compound & symmetry & case & method & remark & result \\
\hline
IrZn8 & I4/mmm & - & DFT-PBEsol & - & minimum optical phonon frequency ω_min at the Γ point (imaginary modes negative) 86.87 cm-1 \\
Pt4NiCu4 & - & (001)-oriented film, film thickness ~7 Å, plane indexed on the ordered lattice, Li replacing the outermost Cu atoms & WC & - & work function φ 4.02 eV \\
Ta2W3C5 & P-6m2 & neutral W vacancy (site 2 of 2), 40-atom cell, from the pure elements & r²SCAN+rVV10 & - & formation energy E_f 6.30 eV \\
ordered LaGa0.5Al2.5(010) surface & Amm2, orthorhombic & film 6.6 angstroms in thickness & rev-vdW-DF2 & doubtful: it includes the strain energy of another functional's geometry & specific surface energy 1.35 J/m² \\
BaCuZn2(11-20) surface & R-3m, rhombohedral & film 8.5 angstroms in thickness & DFT-r2SCAN & - & specific surface energy 0.76 J/m² \\
SrMg5Se6 & C2/m, monoclinic & - & DFT-HSE06 & - & theoretical bandgap energy 3.08 eV \\
Pb6STe5 & P-1, triclinic & neutral copper interstitial defect (Cu_i), 24-atom cell, chemical potentials of the pure elements & DFT (LDA) & doubtful: it includes the strain energy of another functional's geometry & formation energy E_f 1.16 eV \\
Mn2FeSn3 & Cmmm & Cd substituting for Sn (site 1 of 2), 1 in 18 & DFT-PBEsol & - & substitutional energy 1.22 eV \\
BeTlCl3(110) surface & C2/m, monoclinic & film 13.5 angstroms in thickness & DFT-HSE06 & - & theoretical bandgap energy 5.48 eV \\
CaMgAl & P-62m, hexagonal & cadmium replacing aluminum (CdAl) (next to 6 Ca and 3 Mg), 1 in every 9 substituted & PET-OMat-S (machine-learned potential) & - & substitutional energy -0.36 eV \\
VMoAs4(010) surface & Cm, monoclinic & film 9.8 angstroms in thickness & HSE12s & - & work function φ 4.69 eV \\
TiGa6AlAs8 & P1, triclinic & closely spaced impurity pair & HISS & - & theoretical largest spacing between adjacent energy levels near the Fermi level 1.075 eV; theoretical HOMO-LUMO energy gap ΔEHL 1.075 eV; total magnetization of the cell 2 μ_B; largest on-site spin moment 0.928 μ_B \\